TiF4 precursor or reactant on an unpassivated monoclinic HfO2(-111) surface, coverage 0.76 per nm², intact by r2SCAN+rVV10 -> q_ads (Bader, net) -0.38 e, vacuum level shift upon adsorption 0.67 eV
NiCl2 adsorbed on Si-terminated NiSi2(111) precovered with 7.8 H per nm², 1.15 nm² cell by rev-vdW-DF2 (remark: the layer rearranges into a higher form than its reference, and a lower one may exist; it may split as it lands) -> total net Bader charge summed over the adsorbate atoms -1.14 e, adsorption-induced work function shift Δφ 0.32 eV, highest harmonic vibrational frequency of the adsorbate 276 cm-1
CH3CH2O on Rh(111) with 3.0 preadsorbed CH2CHCH2 per nm², 1.01 nm² cell by rev-vdW-DF2 -> total net Bader charge summed over the adsorbate atoms -0.46 e, adsorption-induced work function shift Δφ -0.10 eV, highest harmonic vibrational frequency of the adsorbate 3008 cm-1
pyridine adsorbed on fluorinated hexagonal La2O3(0001), with 15.0 F per nm², coverage 0.83 per nm², intact by r2SCAN+rVV10 (remark: one of several forms of this termination; the surface is metastable, as it has a lower form) -> q_ads (Bader, net) 0.08 e, vacuum level shift upon adsorption -1.17 eV
CH3C(C)NC(CH2)NC(CH2)CH2 adsorbed on Al/Cu-terminated η2-CuAl(001) (axes b < c < a) by rev-vdW-DF2 -> total net Bader charge summed over the adsorbate atoms -3.49 e, adsorption-induced work function shift Δφ for a surface area of 1.48 nm² per adsorbate -0.35 eV, highest harmonic vibrational frequency of the adsorbate 3117 cm-1
atomic I adsorbed on Ru(0001) precovered with 4.9 I per nm², 1.02 nm² cell by rev-vdW-DF2 -> total net Bader charge summed over the adsorbate atoms -0.18 e, adsorption-induced work function shift Δφ 0.07 eV, highest harmonic vibrational frequency of the adsorbate 128 cm-1
C2H5 adsorbed on Ir(111) precovered with 7.8 CO per nm², 1.03 nm² cell by rev-vdW-DF2 (remark: the layer rearranges into a higher form than its reference, and a lower one may exist) -> total net Bader charge summed over the adsorbate atoms -0.04 e, adsorption-induced work function shift Δφ -0.26 eV, highest harmonic vibrational frequency of the adsorbate 3062 cm-1
(benzene)(1,3-cyclohexadiene)ruthenium adsorbed on bare θ-TaN(0001), ending in Ta, coverage 1.12 per nm², intact by r2SCAN+rVV10 (remark: the program warned about an electronic state; partly dissociated, with a bond stretched by over 18%; the surface is metastable, as it has a lower form) -> q_ads (Bader, net) -3.20 e, ΔWF on adsorption -1.87 eV
Zn(C2H5)2 coadsorbed with acac on Mo(110) (acac preadsorbed at 2.3 nm⁻²), 1.75 nm² cell, acac: acetylacetonate by rev-vdW-DF2 (remark: it may split as it lands; the layer has a lower arrangement that the search missed) -> total net Bader charge summed over the adsorbate atoms -0.37 e, adsorption-induced work function shift Δφ -0.03 eV, highest harmonic vibrational frequency of the adsorbate 3003 cm-1
Ni(iPr-dad)2 adsorbed on Ni/Si-terminated NiSi(111) precovered with 3.9 CH3 per nm², 1.54 nm² cell, iPr-dad: 1,4-diisopropyl-1,4-diazabutadiene by rev-vdW-DF2 -> total net Bader charge summed over the adsorbate atoms 0.14 e, adsorption-induced work function shift Δφ -0.63 eV, highest harmonic vibrational frequency of the adsorbate 3077 cm-1
Hf(NMe2)4 adsorbed on bare diamond(100), with symmetric dimers (2×1), coverage 0.99 per nm², intact by r2SCAN+rVV10 (remark: partly dissociated, with a bond stretched by over 18%; at best metastable, as a reacted form is lower in r2SCAN+rVV10) -> q_ads (Bader, net) 0.43 e, vacuum level shift upon adsorption -1.22 eV
SiH4 adsorbed on Si-terminated IrSi(011) (axes b < a < c) precovered with 4.4 PF3 per nm², 1.57 nm² cell by rev-vdW-DF2 -> total net Bader charge summed over the adsorbate atoms 0.03 e, adsorption-induced work function shift Δφ -0.02 eV, highest harmonic vibrational frequency of the adsorbate 2186 cm-1
Si2H6 adsorbed on hydroxylated wurtzite ZnO(0001) with 5.6 bridging OH per nm², coverage 0.92 per nm², intact by r2SCAN+rVV10 (remark: the slab has an unscreened polarization field; at best metastable, as a reacted form is lower in r2SCAN+rVV10; a bond of the surface opens; some Bader basins are ill defined) -> q_ads (Bader, net) 0.20 e
N2O on the fluorinated anatase TiO2(101) surface, terminal F 5.2 nm⁻², bridging F 5.2 nm⁻², coverage 0.86 per nm², intact by r2SCAN+rVV10 -> q_ads (Bader, net) 0.00 e, vacuum level shift upon adsorption -0.02 eV
ZrCl4/monolayer MoSe2, freestanding, coverage 0.66 per nm², intact by r2SCAN+rVV10 -> q_ads (Bader, net) -0.02 e, vacuum level shift upon adsorption 0.08 eV
Si2Cl6 adsorbed on Si-terminated TaSi2(10-12) precovered with 5.2 I per nm², 1.53 nm² cell by rev-vdW-DF2 -> total net Bader charge summed over the adsorbate atoms -0.04 e, adsorption-induced work function shift Δφ -0.11 eV, highest harmonic vibrational frequency of the adsorbate 592 cm-1
atomic Ir adsorbed on Al/Ir-terminated IrAl(110) precovered with 3.9 I per nm², 1.02 nm² cell by rev-vdW-DF2 -> total net Bader charge summed over the adsorbate atoms -1.03 e, adsorption-induced work function shift Δφ 0.04 eV, highest harmonic vibrational frequency of the adsorbate 136 cm-1
MoO2Cl2 adsorbed on bare TaC(100), coverage 0.78 per nm², intact by r2SCAN+rVV10 -> q_ads (Bader, net) -1.55 e, ΔWF on adsorption 0.67 eV
HCOOH adsorbed on the bare (0001) facet of Ti, coverage 0.84 per nm², intact by r2SCAN+rVV10 (remark: the slab's magnetism is unchecked; the slab's magnetism is probably much exaggerated; at best metastable, as a reacted form is lower in r2SCAN+rVV10; some Bader basins are ill defined) -> q_ads (Bader, net) -1.39 e
Ru(Me-amd)2(CO) adsorbed on Al/Ru-terminated RuAl(110), Me-amd: N,N'-dimethylacetamidinate by rev-vdW-DF2 -> total net Bader charge summed over the adsorbate atoms -1.81 e, adsorption-induced work function shift Δφ for a surface area of 1.77 nm² per adsorbate -0.83 eV, highest harmonic vibrational frequency of the adsorbate 3082 cm-1
atomic Cl on Al–Rh-terminated RhAl(110) in the presence of 6.9 preadsorbed Cl per nm², 1.01 nm² cell by rev-vdW-DF2 -> total net Bader charge summed over the adsorbate atoms -0.66 e, adsorption-induced work function shift Δφ 0.11 eV, highest harmonic vibrational frequency of the adsorbate 237 cm-1
ZrF adsorbed on Si-terminated ZrSi2(021) (axes c < a < b) by rev-vdW-DF2 -> total net Bader charge summed over the adsorbate atoms 0.86 e, adsorption-induced work function shift Δφ for a surface area of 0.92 nm² per adsorbate 0.29 eV, highest harmonic vibrational frequency of the adsorbate 616 cm-1
HNMe2 adsorbed on bare amorphous Al2O3, coverage 0.90 per nm², intact by r2SCAN+rVV10 (remark: one small patch, and a learned potential made the glass) -> q_ads (Bader, net) 0.02 e, vacuum level shift upon adsorption -1.35 eV
Al(N(CH3)2)3 adsorbed on Al/Ni-terminated NiAl(110) precovered with 8.5 CO per nm², 1.64 nm² cell by rev-vdW-DF2 -> total net Bader charge summed over the adsorbate atoms 0.38 e, adsorption-induced work function shift Δφ -0.64 eV, highest harmonic vibrational frequency of the adsorbate 3028 cm-1